Computed values

monoclinic WMoO₆ (space group No. 11) was studied in r2SCAN+U+rVV10, where its G equals 56 GPa and its E-modulus equals 132 GPa.

Within r2SCAN meta-GGA, trigonal WNi₆Sb (space group No. 164) is found to have a G of 78 GPa and an E-modulus of 208 GPa.

rhombohedral Bi₁₀Se₃ (space group No. 166) was studied in r2SCAN+rVV10, where its G equals 19 GPa and its E-modulus equals 48 GPa.

Within r2SCAN+rVV10, Cu2GaAlTe4 (space group I-4) is found to have a G of 28 GPa and an E-modulus of 72 GPa.

Within r2SCAN+rVV10, BiInO2(OH)2 (space group Cm) is found to have a G of 23 GPa and an E-modulus of 64 GPa.

scheelite-type YVO₄ was studied in r2SCAN+U, where its G equals 64 GPa and its E-modulus equals 170 GPa. When YVO4 (I41/amd) is measured, the Young's modulus is 133 GPa.

Within r2SCAN+rVV10, hexagonal Sr₃CuSbTe₂ (space group No. 194) is found to have a G of 29 GPa and an E-modulus of 72 GPa.

Ag2MgGeO4 (space group P2/m) was studied in r2SCAN meta-GGA, where its G equals 49 GPa and its E-modulus equals 133 GPa.

orthorhombic RbCuS₂ (space group No. 63) was studied in r2SCAN meta-GGA, where its G equals 6 GPa and its E-modulus equals 16 GPa.

orthorhombic SrRuSi₂ (space group No. 63) was studied in r2SCAN meta-GGA, where its G equals 59 GPa and its E-modulus equals 144 GPa.

monoclinic CuAlP₄ (space group No. 14) was studied in r2SCAN meta-GGA, where its G equals 50 GPa and its E-modulus equals 126 GPa.

orthorhombic ScTi₂Ru₃ (space group No. 65) was studied in r2SCAN meta-GGA, where its G equals 98 GPa and its E-modulus equals 254 GPa.

tetragonal Ti₄TaN₅ (space group No. 87) was studied in r2SCAN meta-GGA, where its G equals 195 GPa and its E-modulus equals 482 GPa.

Na2Er2Hg3 (space group I4/mmm) was studied in r2SCAN+rVV10, where its G equals 15 GPa and its E-modulus equals 37 GPa.

cubic Ti₃Ni₁₂Sb (space group No. 229) was studied in r2SCAN meta-GGA, where its G equals 96 GPa and its E-modulus equals 250 GPa.

monoclinic SrRh₃O₆ (space group No. 11) was studied in r2SCAN meta-GGA, where its G equals 46 GPa and its E-modulus equals 118 GPa.

Within r2SCAN+U, orthorhombic CuNiVO₄ (space group No. 63) is found to have a G of 54 GPa and an E-modulus of 145 GPa.

orthorhombic SiSe₂ (space group No. 43) was studied in r2SCAN+D4, where its G equals 14 GPa and its E-modulus equals 35 GPa.

Within DFT (PBEsol), Ti2TaAuHgC2 (space group P2/m) is found to have a G of 80 GPa and an E-modulus of 209 GPa.

rhombohedral CaThB₄C₂ (space group No. 166) was studied in r2SCAN meta-GGA, where its G equals 100 GPa and its E-modulus equals 242 GPa.

TiTaTe4 (space group P2/m) was studied in r2SCAN+D4, where its G equals 21 GPa and its E-modulus equals 50 GPa.

Within r2SCAN meta-GGA, monoclinic Ti₅Re₂O₁₄ (space group No. 14) is found to have a G of 114 GPa and an E-modulus of 294 GPa.

orthorhombic ZrP₂ (space group No. 62) was studied in r2SCAN meta-GGA, where its G equals 85 GPa and its E-modulus equals 210 GPa.

Within r2SCAN+rVV10, orthorhombic CsCuHfS₃ (space group No. 63) is found to have a G of 32 GPa and an E-modulus of 79 GPa.